Simulation summary

model 3 of SiO₂ on polar 4H-SiC surfaces, O vacancy (charge 0; 1.7 Å into the amorphous SiO2 from the interface at the C face (000-1) of 4H-SiC; nearest its centre are Si at 1.4 Å, Si at 1.4 Å and O at 2.3 Å) in a stack / PBEsol on HSE06 geometries (remark: atoms' shifts narrowly missed their lab check; one small model of the interface) / initial-state C 1s binding-energy shift caused by the defect (one atom 3.4 Å from the defect's centre) 0.02 eV / initial-state Si 2p binding-energy shift caused by the defect (one atom 3.5 Å from the defect's centre) 0.00 eV / initial-state O 1s binding-energy shift caused by the defect (one atom 3.6 Å from the defect's centre) 0.01 eV / initial-state Si 2p binding-energy shift caused by the defect (one atom 3.8 Å from the defect's centre) 0.04 eV